## gas-phase dissociative ionization e⁻ + Mo(CO)4(CNMe) → Mo(CO)4 + CNMe⁺ + 2 e⁻, CNMe: methyl isocyanide
PBE0-D3(BJ)//ωB97X-D3(BJ) results
remark: not checked against measurements
reaction threshold energy from thermochemistry at 0 K: 13.06 eV

## fluorite-type CoSi2, Cr_Co center
RPBE results
remark: not checked against measurements
P_min, lowest principal value of the elastic dipole tensor Pij (P > 0 for expansion): 2.7 eV
intermediate eigenvalue of the elastic dipole tensor (positive for lattice expansion): 8.4 eV
maximum eigenvalue of the elastic dipole tensor Pij (positive = expansive): 8.4 eV

## silicon substituted for aluminum at the coincidence-site-lattice (CSL) interface of Al3Sc(111) and Ti(0001), one solute atom per 0.87 nm², matched at 1:4 surface cells, rotated by 0°, Ti strained by -1.6% and -1.6%
PBEsol results
remark: not checked against measurements; an idealized interface, with no sites tried inside the Ti; a lower structure may exist; a lower, rearranged form isn't counted
min E_seg vs. substitutional solute in bulk Al3Sc (E_seg < 0: segregation favored): -0.43 eV

## atomic N adsorbed on amorphous Al2O3 with 7.2 F per nm², coverage 0.90 per nm²
ωB97M-V//r2SCAN+rVV10 results
remark: not checked against measurements; one small patch, and a learned potential made the glass; the surface is metastable, as it has a lower form; a bond of the surface opens
ΔE_ads (negative means binding): -1.81 eV
adsorption energy E_ads, with ½ E(N2) as the adsorbate reference: 3.20 eV

## free-standing (001) slab of polar orthorhombic (Pca21) HfO2 with 6 cation layers, polar axis c, with 2 × (O replaced by NH) on each face per 26 Å² cell, faces named by its polarization as cut
LDA on r2SCAN+rVV10 geometries results
remark: not checked against measurements; the film left that phase as it relaxed, and what it became depends on the search
surface excess energy per unit area, averaged over the top and bottom surfaces and referenced to the crystal and free NH3 and H2O at 0 K: 2.925 J/m^2
relative energy ΔE with the bulk m-phase (P21/c) and isolated NH3 and H2O at 0 K as reference states: 845.7 meV per cation

## 180° polarization domain wall on (11-20) in wurtzite-structure Zn0.500Mg0.500O, the armchair inversion boundary, one random arrangement of 240 sites
r2SCAN+rVV10 results
average bond length of Zn in the domain interior: 1.974 Å
average bond length of Mg in the domain interior: 1.962 Å
average bond length of Zn at the domain wall: 1.974 Å
average bond length of Mg at the domain wall: 1.960 Å

## Cu in Fm-3m, no. 225, N_i center, most stable site, N next to 6 Cu, N taken from N2 gas
r2SCAN results
remark: this method missed its lab check on heats of solution
dissolution energy neglecting zero-point vibrations: 1.97 eV
solution energy E_sol including zero-point energy: 1.99 eV

## Nb(110) with 0.8 Br per nm² on its terrace, etch step *NbBr + *Br → NbBr2(g) (the Nb is an adatom, and takes Br from the terrace), 1.23 nm² cell
r2SCAN+rVV10 results
remark: not checked against measurements
activation energy: 0.41 eV
ETS − E_products(ads): 0.37 eV

## borophosphosilicate glass (Si28B6P4O75, B:P:Si = 3:2:14), reaction B-O + NH3 → B-NH2 + H-O of one molecule with one B-O bond, at one 1.36 Å bond picked for a low product, with the attacked B bonded to 3 O, and the leaving O to 1 B and 1 Si at an angle of 149° to the bond
PBE0-D3(BJ) on r2SCAN+rVV10 geometries results
remark: the same calculation in r2SCAN+rVV10 missed its lab check on reaction energies; the glass is a bond-switching model; other bonds change too
reaction energy ΔE referenced to the isolated molecule and the bare glass, negative if favorable: -0.75 eV

## adsorbate-free Mo(110), band of the up-and-down vibration of H bonded to three Mo (mixed with the in-plane vibration of H bonded to three Mo; one mode per cell) at the reacting site before the step Cl* + H* → HCl (earlier: HCl dissociates at a bond to H), 1.1 nm² cell
rev-vdW-DF2 results
remark: not checked against measurements
surface-normal component of the infrared intensity per cell: 0.2 km/mol

## the aqueous equilibrium [Fe(H2O)6]²⁺ + C4H4O6²⁻ ⇌ [Fe(C4H4O6)(H2O)3] + 3 H2O, ligand, in any protonation state: L-tartrate
PBE0-D3(BJ)/SMD//B3LYP-D4 with 12 explicit outer waters results
remark: the same calculation in ωB97M-V/SMD missed its lab check; the method's mean absolute error on like measurements is 2.2 log units
log₁₀ K_bind (25 °C): 8.9

## V_O+2H complex in a-GaZnO (Ga:Zn = 1:5), mean over sites, Fermi level at the conduction band minimum, against ½O2 and ½H2
r2SCAN results
remark: a learned potential made the glass; not checked against measurements
formation energy in charge state +2: 2.88 eV
formation energy in charge state 0: 3.40 eV

## CH3 adsorbed on the Al/Ir-terminated IrAl(110) surface
rev-vdW-DF2 results
nearest surface Ir distance from adsorbate C: 2.18 Å
adsorbate C–H bond length: 1.10 Å

## Si(111), with one H on each top Si atom, etch step (*Si)SiF3 + H2O(g) → *SiH + SiF3(OH)(g) (H2O breaking the last Si-Si back bond; once the site has reacted with 2 HF), 1.15 nm² cell
transition-state theory on ωB97M-V//r2SCAN+rVV10 with a CCSD(T) cluster correction results
remark: r2SCAN+rVV10 missed its lab check on barriers; a lower path may exist
lg(r/s⁻¹) per free surface site at 25 °C, starting from the gas at a pressure of 1 Torr: -24.3
lg(r/s⁻¹) per free surface site at 250 °C, starting from the gas at a pressure of 1 Torr: -12.8
lg(r/s⁻¹) per free surface site at 600 °C, starting from the gas at a pressure of 1 Torr: -6.7
log10 k (k in s⁻¹) at 25 °C, starting from the adsorbed state: -18.1
log10 k (k in s⁻¹) at 250 °C, starting from the adsorbed state: -5.7

## gas-phase dissociation SiH2Et → SiH2 + C2H5
ωB97M-V//ωB97X-D3(BJ) results
remark: not checked against measurements
bond strength (BDE, 0 K): 2.48 eV

## bare Ru(0001) versus amorphous Si2N2O with 1.7 NH2, 3.4 OH and 3.4 NH per nm², initial uptake of tricarbonyl(trimethylenemethane)ruthenium after the inhibitor aniline (100 Pa; a full layer wherever it stays), precursor at 10 Pa
transition-state theory on rev-vdW-DF2//r2SCAN+rVV10 (no better than guessing on published processes) results
remark: this method missed its lab check on sticking probabilities; first steps on ideal surfaces, not a film's selectivity; one patch of a glass that a learned potential made; the limits are for a further step that takes 1 s or no time; the slab has a lower form; this approach missed its lab check on selectivity; uptake on Ru(0001) may be too high
lower bound on the uptake rate on Ru(0001) relative to that on Si2N2O at 150 °C, as log10: 10.3
lower bound on the uptake rate on Ru(0001) relative to that on Si2N2O at 250 °C, as log10: 9.3
lower bound on the uptake rate on Ru(0001) relative to that on Si2N2O at 350 °C, as log10: 8.5
maximum log10 ratio of uptake rates, Ru(0001) over Si2N2O, at 150 °C (upper bound): 15.0
maximum log10 ratio of uptake rates, Ru(0001) over Si2N2O, at 250 °C (upper bound): 14.7
maximum log10 ratio of uptake rates, Ru(0001) over Si2N2O, at 350 °C (upper bound): 13.0

## antipolar orthorhombic (Pbca) HfO2 with Y on 6.25% of the cation sites and compensating vacancies on 1.56% of the O sites, with the dopants filling adjacent cation planes in turn, normal to the polar phase's b axis, stress-free, Hf30Y2O63 cell
r2SCAN+rVV10 results
unit-cell volume per cation site: 33.26 Å³

## tetragonal P4mm BaTiO3(001) ferroelectric capacitor with Au(001) electrodes under short-circuit boundary conditions, 17 cation planes thick, ending in TiO2, fcc Au strained to fit the film, abrupt single-domain model
TASK on r2SCAN+rVV10 geometries results
remark: the same calculation in r2SCAN+rVV10 missed its lab check; sensitive to the k-mesh; carriers spilled into the film in r2SCAN+rVV10, so barriers and fields reflect a pinned band edge, not the interface; includes any change in the interface's bonding
change in electron Schottky barrier height on polarization reversal (P away from minus toward the electrode): 0.22 eV

## gaseous WOCl, name: chlorooxotungsten
ωB97M-V//ωB97X-D3(BJ) results
W 6s weight in the hole orbital created by vertical ionization: 43 %
W 5d weight in the hole orbital created by vertical ionization: 36 %
O 2p weight in the hole orbital created by vertical ionization: 10 %
Cl 3p weight in the hole orbital created by vertical ionization: 5 %
proportion of the orbital vacated on vertical ionisation lying outside the occupied shells of the free atoms: 6 %
r_rms (ionized orbital, vertical ionization): 1.6 Å

## one K atom on a free-standing trigonal-prismatic (1H) TaS2 monolayer missing one S atom from its upper face, at the transition state for passing through
rev-vdW-DF2 results
energy required to deform the sheet: 5.42 eV

## free-standing (110) slab of polar orthorhombic (Pca21) ZrO2 with 8 cation layers, polar axis c, with 2 H2O taken up on each face per 37 Å² cell
r2SCAN+rVV10 results
remark: not checked against measurements
effective coordination number (ECoN) of cation layer 1, counted from the surface (average of the two surfaces): 6.1
effective coordination number (ECoN) of cation layer 2, counted from the surface (average of the two surfaces): 6.5
effective coordination number (ECoN) of cation layer 3, counted from the surface (average of the two surfaces): 6.7
effective coordination number (ECoN) of cation layer 4, counted from the surface (average of the two surfaces): 6.7

## α-quartz SiO2 in P3221, F on O's site next to P on Si's site, in its lowest form at each charge
DD-r2SCAN results
remark: not checked against measurements
lowest eigenvalue of the elastic dipole tensor in charge state -2, with the Fermi level at the VBM (positive for lattice expansion): -5.0 eV
middle principal elastic dipole moment at charge -2, Fermi level at VBM (sign convention: positive expands the crystal): 0.2 eV
P_max(q = -2, EF = E_VBM), largest eigenvalue of the elastic dipole tensor (positive = expansion): 7.9 eV

## O vacancy holding two H in amorphous In-Ga-Zn oxide (In:Ga:Zn = 1:2:1), mean over sites
HSE06 + transition-state theory with r2SCAN prefactors results
remark: a learned potential made the glass; not checked against measurements; a larger cell would probably lower r2SCAN's barrier at some sites
decimal logarithm of the per-second rate of the lowest-barrier step from two metal-bonded H to H2 at 100 °C, charge 0: -3.4
decimal logarithm of the per-second rate of the lowest-barrier step from two metal-bonded H to H2 at 250 °C, charge 0: 1.3
decimal logarithm of the per-second rate of the lowest-barrier step from two metal-bonded H to H2 at 400 °C, charge 0: 3.9

## amorphous In-Ga oxide (In:Ga = 1:1), O atom (bonded to 2 In and 1 Ga; 3.30 Å from the defect) at an O vacancy (charge 0; the missing O was bonded to 1 In and 2 Ga; nearest metals Ga at 1.6 Å, In at 2.2 Å, Ga at 3.1 Å, Ga at 3.7 Å and In at 3.8 Å)
LAK on r2SCAN geometries results
remark: such values missed their lab check; a learned potential made the glass
¹⁷O C_Q: 4.47 MHz

## clean (010) face of orthorhombic NiSi (Pnma, shortest axis b), surface Ni atom (bonded to 5 Si, and to As of the adsorbate; 0.1 Å below the adsorbate-free surface's top heavy atom) beside reacted AsH3 (split into AsH (on Ni and Si) and 2 × H (on Si)), coverage 0.89 per nm²
r2SCAN ΔSCF on r2SCAN+rVV10 geometries results
remark: its lab check passed, but had no case like this; the thin slab distorts; the surface is metastable, as it has a lower form; other products may be lower
Ni 2p3/2 binding energy shift relative to the substrate peak: -0.57 eV
initial-state part of BE(Ni 2p3/2) − BE(substrate Ni 2p3/2): -0.50 eV
final-state contribution to the Ni 2p3/2 core-level shift relative to the substrate peak: -0.07 eV

## gaseous TeO2Cl2⁺, doublet, cation of: dichlorodioxotellurium
ωB97X-D3(BJ) results
angle O-Te-O: 110 deg

## capacitor at V = 0 (film: wurtzite AlN (0001), both electrodes: VN (111) with N termination), 8 cation planes thick, rock-salt VN strained to fit the film, abrupt single-domain model
r2SCAN+rVV10 results
remark: the same calculation in HSE06 missed its lab check; the electrode is strained by up to 5.6%; an electrode reconstructed
electron Schottky barrier height with polarization pointing away from the interface: 3.57 eV
Φn (P pointing toward the interface): 4.10 eV
p-type SBH (polarization away from the interface): 1.37 eV
hole barrier height for polarization directed toward the interface: 0.84 eV

## diamond (C), Cu_C center, charge 0, spin 3/2, about Td symmetry, nucleus: Cu with 4 C at 1.79 Å, part of the defect and with the most spin
HSE06 results
Voronoi atomic spin population ρ: 0.714 electrons
local s-channel spin population (PAW-sphere projection): -0.011 electrons
atomic p spin population ρp (PAW sphere): 0.226 electrons
Nd↑ − Nd↓ in the atom's PAW sphere: 0.425 electrons

## pristine RuAl(110), C atom (in C6H18N3Si; bonded to 3 H and N; one of 6 alike) of reacted SiH(NMe2)3 (split into C6H18N3Si (on Ru) and H (on Ru)), coverage 1.00 per nm²
RPBE ΔSCF on r2SCAN+rVV10 geometries results
remark: not checked against measurements; other products may be lower; the hole is probably overscreened in this small cell; a charge-transfer final state, so the main line may lie higher
ΔEB(C 1s) relative to gas-phase 3DMAS (C bound to 3 H and N), with Φ of the adsorbate-free surface added to the adsorbate's EB: -0.55 eV

## zinc blende ZnO with uncompensated vacancies on 6.25% of the O sites, stress-free, Zn48O45 cell
r2SCAN+rVV10 results
effective coordination number of Zn: 3.7
mean bond length around Zn: 1.966 Å
effective coordination number of O: 4.0
mean bond length around O: 1.965 Å

## reactant complex of the gas-phase ligand exchange WH2Cp2 + AlCl3 → WH2CpCl + AlCpCl2, singlet
ωB97X-D3(BJ) results
d(W–C) for the bond broken by the reaction: 2.26 Å
Mayer bond order of the reaction's scissile W–C bond: 2.54
d(Al–Cl) for the bond broken by the reaction: 2.17 Å
Mayer bond order of the reaction's scissile Al–Cl bond: 1.01
W–Cl separation for the bond created by the reaction: 3.89 Å
Mayer bond order (MBO) of the W–Cl bond created during the reaction: 0.00

## amorphous InGaZnO4 (cooled at 3 K/ps), In atom (bonded to 5 O; 3.37 Å from the defect) at an O vacancy (charge +2; the missing O was bonded to 1 In, 1 Ga and 1 Zn; nearest metals Ga at 2.2 Å, In at 2.3 Å, Zn at 2.3 Å, Zn at 2.7 Å and Zn at 3.2 Å)
LAK on r2SCAN geometries results
remark: such values missed their lab check, which had only other elements; a learned potential made the glass
C_Q (e²qQ/h) of ¹¹⁵In: -187 MHz